DFT results

Q: What does DFT (PBEsol) give for ordered Mo₃Si₀.₅Ge₀.₅ (space group Pm-3) (1 + 1 superlattice)?
A: The mean density of states in a window of roughly ±0.4 eV centred on E_F is 0.453 states/eV per atom.

Task: estimate the PBE+rVV10L result for WMoSeSTe2 (space group P3m1) (1 + 1 superlattice).
Answer: hole effective mass (harmonic mean over directions) 1.131 mₑ